DFT results

* Ti3CN2 (space group P-3m1), (10-10) surface, 10.5 Å thick: DFT-r2SCAN electron work function 3.9 eV
* ordered Sn0.5Ge0.25Si0.25O2 (space group Cmm2), (100) surface, 9.6 Å thick: DFT-PBEsol VBM depth below vacuum 7.1 eV
* gamma-cesium lead triiodide (space group Pnma): DFT-PBE calculated band gap 2.5 eV
* MgCd2SeTe2 (space group Cm), (010) surface, 6.7 Å thick: PET-OMAD-S (machine-learned potential) surface formation energy 0.3 J/m2
* body-centered cubic gold, (001) surface, 8.3 Å thick: DFT-r2SCAN electronic DOS in a window of about ±0.2 eV centered on the Fermi energy 0.301 states/eV per atom
* W2MoN3 (space group P-6m2), Ta_W, 1/8 substitution: DFT-PBE electronic DOS in a window of about ±0.4 eV centered on the Fermi energy 0.424 states/eV per atom
* FeIrCo12 (space group R-3): revTPSS calculated band gap 0.0 eV
* In2GaAs3 (space group Imm2), (100) surface, 6.3 Å film: DFT-PBEsol calculated band gap 0.3 eV
* Cd2HgSeTe2 (space group P3m1), As_Se, 1/4 substitution: LAK (remark: doubtful: it includes the strain energy of another functional's geometry) ΔE_sub 1.9 eV
* alpha-cristobalite SiO2 (space group P41212), (100) surface, 10.1 Å film: DFT-HSE06 calculated band gap 3.9 eV; vs experiment: bulk SiO2 (phase not stated): band gap = 8.95 eV
* Al5GaP3As3 (space group P31m): rSCAN (remark: doubtful: it includes the strain energy of another functional's geometry) mixing enthalpy with respect to P3m1 Ga2PAs and P3m1 Al2PAs 4.935 meV/atom
* nonacobalt octasulfide (Co9S8) (space group I4/mmm), Fe_Co (7-fold site), 1/18 substitution: DFT-PBE (remark: doubtful) electronic DOS in a window of about ±0.4 eV centered on the Fermi energy 0.471 states/eV per atom
* ordered Zr0.5Ti0.5O2, thin (100)-oriented layer, approx. thickness 8 Å, Se instead of the outermost O: DFT-PBEsol calculated lowest direct band-gap energy E_dir 2.468 eV
* Cu2InGaO4 (space group Pmma), neutral Li interstitial, 32-atom cell: DFT-r2SCAN maximum host-atom displacement 0.506 Å
* ordered Hf0.5Zr0.5N (space group P-6m2), P_N (site 2 of 4), 12.5% P substitution: DFT-PBEsol electronic DOS in a window of about ±0.4 eV centered on the Fermi energy 0.265 states/eV per atom
* GeSb2Se4 (space group R3m): rev-vdW-DF2 a-axis lattice constant 4.023 Å, length of lattice vector c 39.01 Å, volumetric mass density 5.757 g/cm3, average nearest-neighbor distance 2.792 Å, mean layer spacing 13.01 Å